Computed values

compound	symmetry	system	theory	remark	result
CdAgNaSe₂	P3m1	(112̄0) slab, 4.3 Å film	rMS-RPBEl	doubtful: it includes the strain energy of another functional's geometry	surface energy σ 0.20 J m-2
Al₈P₆AsSb	Amm2	Se substituting for As (SeAs), 1 in 4	HSE06	-	calculated maximum gap around the Fermi energy 1.506 eV; calculated occupied-unoccupied gap 0.000 eV
AuPtNb	Cmcm	-	mBEEF	-	DOS near E_F (about ±0.2 eV) 0.562 states/eV per atom
ZnGa8Al2	Cmmm	Pb substituting for Al, 1 in 6	r²SCAN	doubtful: the cells may differ in a second way, such as a distortion that only some of them made, so their differences needn't come from the stated change	avg. dopant–NN distance (12 neighbors) 3.274 angstrom; volumetric strain based on volume per atom 5.112 %
Zn₃Hg₃S₂Se₄	P3m1	Sb substituting for Zn (SbZn) (site 2 of 3), 1 in 12	WC	-	calculated occupied-unoccupied gap 0.000 eV
Ti5In6	Immm	(001) surface, 6.6 Å film	r²SCAN	-	E_vac − E_F 4.03 eV
InZr₄GeN₂	P6̄m2	(112̄0) slab, 8.1 Å film	PBEsol	-	DOS near E_F (about ±0.2 eV) 0.538 states/eV per atom
VK₂Br₆	-	(111) thin film, about 12 Å thick (on the ordered crystal's own axes), with Cs for the outermost K	HSE12s	-	magnetization M 0.11 μB/atom